First-principles data

NbBaS3 [Pm-3m, #221], +1.5% biaxial strain parallel to (001), zero out-of-plane strain / HSE12s / density of states N(E) averaged over approximately EF ± 0.2 eV: 0.241 states/eV per atom / ΔE vs. the undeformed cell: 7.132 meV per atom / mean in-plane normal stress in the tension-positive convention: 3.206 GPa
Zn2BaSi [P63/mmc, #194], keeping the BaLi2Si lattice / LAK / density of states N(E) averaged over approximately EF ± 0.2 eV: 0.302 states/eV per atom
Zr4CuZnGa2 [R-3m] / DFT (r2SCAN) / density of states N(E) averaged over approximately EF ± 0.2 eV: 0.676 states/eV per atom
Ag6SrAs2 [P4/mmm, #123] / DFT (PBEsol) / density of states N(E) averaged over approximately EF ± 0.2 eV: 0.345 states/eV per atom / G_VRH: 26.73 GPa / Hill-averaged Young's modulus: 72.22 GPa / elastic stiffness c11: 111.2 GPa / elastic stiffness c12: 49.70 GPa / elastic stiffness c13: 72.87 GPa
Al4AuCo2 [Imm2, #44] / DFT (PBEsol) / density of states N(E) averaged over approximately EF ± 0.2 eV: 0.514 states/eV per atom / G_VRH: 47.80 GPa / Hill-averaged Young's modulus: 129.1 GPa / polycrystalline Poisson's ratio ν (Hill average): 0.350 / longitudinal acoustic velocity (polycrystalline average): 5.285 km s⁻¹ / S-wave velocity of the polycrystalline material: 2.536 km s⁻¹
AlCu3Ag4 [I4/mmm, #139], +3.6% strain along [001], no Poisson relaxation / DFT (LDA) / density of states N(E) averaged over approximately EF ± 0.2 eV: 0.289 states/eV per atom
Ge3Si3C4 [R3m, #160] / MS-PBEl / density of states N(E) averaged over approximately EF ± 0.2 eV: 0.219 states/eV per atom
Au2Ti [I4/mmm, #139], biaxial ε∥ = -1.5%, (110) plane / DFT (PBEsol) / density of states N(E) averaged over approximately EF ± 0.2 eV: 0.610 states/eV per atom / Fermi velocity averaged over the Fermi surface: 1.952 10⁵ m/s / spin polarisation near the Fermi level: 30.07 % / highest spin magnetic moment among all atomic sites: 0.181 Bohr magnetons / mean in-plane normal stress in the tension-positive convention: -6.430 GPa
InScLu2N [P4/mmm, #123], keeping the Y2ScInN lattice / DFT (PBEsol) / density of states N(E) averaged over approximately EF ± 0.2 eV: 0.457 states/eV per atom / G_VRH: 67.74 GPa / Hill-averaged Young's modulus: 159.3 GPa / elastic stiffness c11: 166.1 GPa / elastic stiffness c12: 26.77 GPa / elastic stiffness c13: 42.96 GPa
Ni5MgBaP2 [P4/mmm, #123] / DFT (LDA) / density of states N(E) averaged over approximately EF ± 0.2 eV: 0.648 states/eV per atom
Hf2CSe [P63/mmc] / DFT (r2SCAN) / density of states N(E) averaged over approximately EF ± 0.2 eV: 0.166 states/eV per atom / G_VRH: 122.1 GPa / Hill-averaged Young's modulus: 296.4 GPa / elastic stiffness c11: 317.4 GPa / elastic stiffness c12: 88.01 GPa / elastic stiffness c13: 101.6 GPa
TcCs2F6 [P-3m1, #164] / TASK / density of states N(E) averaged over approximately EF ± 0.2 eV: 1.851 states/eV per atom
PtPd2Zn6 [C2/m] / DFT (r2SCAN) / density of states N(E) averaged over approximately EF ± 0.2 eV: 0.238 states/eV per atom
Ag2S3 [R-3m, #166] / optPBE-vdW / density of states N(E) averaged over approximately EF ± 0.2 eV: 0.527 states/eV per atom
SnTi3C [Pm-3m, #221] / OFR2 / density of states N(E) averaged over approximately EF ± 0.2 eV: 1.121 states/eV per atom
WTi2Se6 [P-6m2] / DFT (LDA) / density of states N(E) averaged over approximately EF ± 0.2 eV: 0.317 states/eV per atom
Sn2Pt2Mg3 [R-3m, #166] / DFT (r2SCAN) / density of states N(E) averaged over approximately EF ± 0.2 eV: 0.257 states/eV per atom / elastic stiffness c11: 161.7 GPa / elastic stiffness c12: 129.3 GPa / elastic stiffness c13: 57.48 GPa / elastic stiffness c33: 107.8 GPa / elastic stiffness c44: 21.73 GPa
MgPtNiIn [F-43m], at 2 GPa / TM / density of states N(E) averaged over approximately EF ± 0.2 eV: 0.511 states/eV per atom / Fermi velocity averaged over the Fermi surface: 6.659 10⁵ m/s
Ni2HfSi2 [I4/mmm, #139], ε_[100] = -1.5%, uniaxial / DFT (r2SCAN) / density of states N(E) averaged over approximately EF ± 0.2 eV: 0.503 states/eV per atom / ΔE vs. the undeformed cell: 1.774 meV per atom / uniaxial tensile stress (negative in compression): -2.715 GPa
LiMgBa6 [I4/mmm, #139] / r2SCAN+SOC / density of states N(E) averaged over approximately EF ± 0.2 eV: 1.352 states/eV per atom
WNi4 [I4/m] / DFT (PBEsol) / density of states N(E) averaged over approximately EF ± 0.2 eV: 0.923 states/eV per atom
Cd2BaLi2Ge2 [R-3m, #166], ε_[1-100] = -2%, uniaxial / AM05 / density of states N(E) averaged over approximately EF ± 0.2 eV: 0.261 states/eV per atom
Cd2Os2LaC [P4/mmm, #123] / DFT (PBEsol) / density of states N(E) averaged over approximately EF ± 0.2 eV: 0.652 states/eV per atom
VRu3 [I4/mmm] / DFT (r2SCAN) / density of states N(E) averaged over approximately EF ± 0.2 eV: 1.056 states/eV per atom / Fermi velocity averaged over the Fermi surface: 4.412 10⁵ m/s